Computed values

Calculations on the Be_Si defect in Co₃Si (space group P6₃/mmc, No. 194) (1 in 6) with r²SCAN+rVV10 yield an electron spin polarization in an energy window around EF of -62.32 % and a largest single-site spin moment (m_max) of 1.668 μB.
Calculations on a (110)-oriented Fe₃Pd₅ surface (space group P4/mmm, No. 123) (5.7 Å film) with DFT-HSE06 (remark: doubtful) yield an electron spin polarization in an energy window around EF of -36.42 %.
With DFT-PBEsol, we obtain for the V_Cr (q = 0) defect in CrRu₅Si₄ (space group P4/mmm, No. 123) (40-atom cell) (remark: not the ground state) an electron spin polarization in an energy window around EF of 23.04 %, a net spin magnetic moment per cell of 3.965 μB and a largest single-site spin moment (m_max) of 1.454 μB.
With HISS, we obtain for the (10-10) surface of EuCdSn (space group P63mc) (16.9 Å film) an electron spin polarization in an energy window around EF of 25.53 % and a largest single-site spin moment (m_max) of 7.106 μB.
Calculations on the Pd_Rh defect in full-Heusler Rh₂NiSn (1 in 16) with DFT-r2SCAN (remark: doubtful: the average over energy may be far from the value at the Fermi level itself, and can even change the other way) yield an electron spin polarization in an energy window around EF of -58.79 %.
Calculations on neutral vanadium on the Hf site (next to 1 C and 5 N) in Hf₃VCN₃ (space group Amm2, No. 38) (32-atom cell) with DFT-r2SCAN yield an electron spin polarization in an energy window around EF of 21.37 %.
With DFT-PBEsol, we obtain for a (110)-oriented inverse Heusler Mn₂CoGe surface (4.0 Å film) (remark: doubtful: the run may have ended in a false, metastable or unconverged electronic or spin state) an electron spin polarization in an energy window around EF of -33.72 %.
Calculations on the Mn_Mo defect in cubic perovskite BaMoO₃ (space group Pm3̄m, No. 221) (1 in 8) with EV93 (remark: doubtful) yield an electron spin polarization in an energy window around EF of 2.81 %.
With r²SCAN+D3(BJ), we obtain for a 2D sheet of WV₃Se₈ (space group Cm, No. 8) (2 layers) (remark: doubtful) an electron spin polarization in an energy window around EF of -13.67 %.
With DFT-HSE06, we obtain for a (101̄0)-oriented Y₂Co₃Ge surface (space group P6₃/mmc, No. 194) (4.5 Å film) (remark: doubtful) an electron spin polarization in an energy window around EF of 32.52 %.
Calculations on a (112̄0)-oriented InCrO₂ surface (space group R3̄m, No. 166) (9.0 Å film) with DFT (LDA) yield an electron spin polarization in an energy window around EF of 58.50 % and a largest single-site spin moment (m_max) of 2.973 μB.
Calculations on a (110)-oriented Mn₃Ni₂ surface (space group P4/mmm, No. 123) (7.8 Å film) with r²SCAN+rVV10 (remark: doubtful) yield an electron spin polarization in an energy window around EF of -39.52 %.
With DFT-PBEsol, we obtain for a (110)-oriented FeZn₂ surface (space group I4/mmm, No. 139) (7.3 Å film) (remark: doubtful) an electron spin polarization in an energy window around EF of -30.33 %.
Calculations on the (110) surface of Zr2MnRh (space group P4/mmm) (6.8 Å film) with HISS yield an electron spin polarization in an energy window around EF of -26.20 % and a largest single-site spin moment (m_max) of 3.937 μB.
Calculations on the V_H (q = 0) defect (9-fold site) in γ-GdH₃ (24-atom cell) with DFT-r2SCAN (remark: doubtful) yield an electron spin polarization in an energy window around EF of 61.49 %.
Calculations on a (001)-oriented Mn₂Fe₅ surface (space group P1̄, No. 2) (12.3 Å film) with DFT-PBEsol (remark: doubtful) yield an electron spin polarization in an energy window around EF of 32.43 %.
With DFT-PBEsol, we obtain for a (100)-oriented CeRh₂Ge₂ surface (space group I4/mmm, No. 139) (4.1 Å film) (remark: doubtful) an electron spin polarization in an energy window around EF of 49.08 % and a largest single-site spin moment (m_max) of 0.295 μB.
Calculations on the v_Se (q = 0) defect (site 2 of 4) in Mo₃VSe₈ (space group Pmm2, No. 25) (24-atom cell) with r²SCAN+rVV10 yield an electron spin polarization in an energy window around EF of -11.34 %, a net spin magnetic moment per cell of 1.741 μB and a largest single-site spin moment (m_max) of 1.248 μB.
Calculations on Co₂Cu₄AgAl (space group Pmm2, No. 25) with DFT-PBEsol (remark: doubtful) yield an electron spin polarization in an energy window around EF of -45.40 %.
Calculations on Ba₂Cu₂CoO₂S₂ (space group I4/mmm, No. 139) with vdW-DF2 (remark: doubtful) yield an electron spin polarization in an energy window around EF of -64.45 %.
Calculations on Co₃Si₂Ge (space group P3̄m1, No. 164) with DFT-r2SCAN yield an electron spin polarization in an energy window around EF of -38.64 %, a Voigt–Reuss–Hill shear modulus of 72.17 GPa, a Young's modulus (Voigt–Reuss–Hill average) of 194.1 GPa, a largest single-site spin moment (m_max) of 0.967 μB, a Poisson's ratio (Voigt–Reuss–Hill average) of 0.345 and an isotropic aggregate VP of 6.323 km/s.
Calculations on a (010)-oriented Fe₅PtPdNi₃ surface (space group Amm2, No. 38) (3.6 Å film) with BLYP (remark: doubtful) yield an electron spin polarization in an energy window around EF of -59.20 %.
With HSE03, we obtain for a (100)-oriented Fe₂Pd₈Sb surface (space group C2/m, No. 12) (6.7 Å film) (remark: doubtful) an electron spin polarization in an energy window around EF of -23.48 %.
With DFT (LDA), we obtain for a (100)-oriented MoCr₃Rh₄ surface (space group I4/mmm, No. 139) (7.5 Å film) (remark: not the ground state; doubtful: the run may have ended in a false, metastable or unconverged electronic or spin state) an electron spin polarization in an energy window around EF of 2.66 %.
With DFT-PBEsol, we obtain for the Cu_Ti (q = 0) defect in Cu₂Ti₃CrS₈ (space group R3̄m, No. 166) (28-atom cell) (remark: not the ground state; doubtful) an electron spin polarization in an energy window around EF of 8.80 % and a net spin magnetic moment per cell of 4.827 μB.
With DFT-HSE06, we obtain for Co substituting for Ir in Ba2Ir3O9 (space group I23) (1 in 6) an electron spin polarization in an energy window around EF of -87.79 %, a net spin magnetic moment per cell of 2 μB and a largest single-site spin moment (m_max) of 0.921 μB.
Calculations on the Ni_Fe defect in Fe₃Te₈ (space group R3̄, No. 148) (1 in 9) with DFT-PBEsol (remark: doubtful) yield an electron spin polarization in an energy window around EF of -21.21 %.
Calculations on a neutral Cr-on-Nb antisite (next to 5 N) in Nb4Cr4CN3 (space group Amm2) (24-atom cell) with DFT-r2SCAN (remark: doubtful) yield an electron spin polarization in an energy window around EF of 1.42 %, a net spin magnetic moment per cell of 2.478 μB and a largest single-site spin moment (m_max) of 2.400 μB.
With vdW-DF2, we obtain for a (110)-oriented TiVCrMn surface (space group P4mm, No. 99) (6.1 Å film) (remark: doubtful) an electron spin polarization in an energy window around EF of -19.45 % and a largest single-site spin moment (m_max) of 2.416 μB.
Calculations on the Sb_Ir defect (site 3 of 4) in monoclinic BaIrO₃ (space group C2/m, No. 12) (1 in 6) with DFT-r2SCAN (remark: doubtful: the average over energy may be far from the value at the Fermi level itself, and can even change the other way) yield an electron spin polarization in an energy window around EF of -23.25 %.
With DFT-r2SCAN, we obtain for the V_O (q = 0) defect in KLi₆IrO₆ (space group R3̄m, No. 166) (28-atom cell) an electron spin polarization in an energy window around EF of -93.40 %, a net spin magnetic moment per cell of 4 μB and a largest single-site spin moment (m_max) of 1.159 μB.
With optB86b-vdW, we obtain for Au substituting for Pt in Pt2Ni3Cu5 (space group P-6m2) (25% Au) (remark: doubtful) an electron spin polarization in an energy window around EF of -1.42 % and a net spin magnetic moment per cell of 0.121 μB.